Calculated properties

Rb3NbO4 (I-42m, No. 121) was studied in HSE06 hybrid DFT, where its theoretical bandgap equals 4.69 eV.

InGaN2 (P-3m1, No. 164) was studied in MS2, where its photon energy at which the absorption coefficient reaches 10 μm⁻¹ equals 3.041 eV, its optical reflectivity at a wavelength of 589 nm equals 27.91 %, its index of refraction n for 589 nm light equals 3.225, its Im(ñ) at 589 nm equals 0.213, its index of refraction n for 193 nm light equals 1.933 and its Im(ñ) at 193 nm equals 2.568.

KLaHfTiO6 (F-43m, No. 216) was studied in QSGW, where its theoretical bandgap equals 4.93 eV.

W2SnS6 (P3m1, No. 156) was studied in vdW-DF2, where its theoretical bandgap equals 0.00 eV.